Calculated properties

According to r2SCAN+rVV10, Sb2Si3O9 [P63/m] has a density ρ of 4.18 g/cm3, an energy relative to competing phases of -4 meV/atom and a cohesive energy E_c of 5.75 eV/atom.